Relaxed structures from a DFT study of a free-standing 0.22 nm thick (0001) film of TaSi2 (P6222); 1 atomic layer

They can include metastable forms, forms that only their symmetry keeps from distorting, and reference structures, such as a clean host or a free molecule. Many lattices were held, and may come from another functional.

A film (2 Si and 1 Ta atoms), relaxed in PBEsol:
3
Lattice="4.7827 0 0 2.3914 4.142 0 0 0 15" pbc="T T F"
Si 3.587 0.69 7.5
Ta 1.196 2.071 7.5
Si 3.587 3.452 7.5

A film (2 Si and 1 Ta atoms), relaxed in r2SCAN:
3
Lattice="4.7827 0 0 2.3914 4.142 0 0 0 15" pbc="T T F"
Si 3.587 0.69 7.5
Ta 1.195 2.071 7.5
Si 3.587 3.452 7.5

A film (2 Si and 1 Ta atoms, net moment 1.1 μB), relaxed in r2SCAN:
3
Lattice="4.7827 0 0 2.3914 4.142 0 0 0 15" pbc="T T F"
Si 3.587 0.69 7.5
Ta 1.195 2.071 7.5
Si 3.587 3.452 7.5
